Calculated properties

Compound, Symmetry, Case, Method, Calculated energy band gap [eV]
ordered Ge0.25Si0.75O2, C2, uniaxial [010] strain of -1.5%, HSE06@PBE, 6.75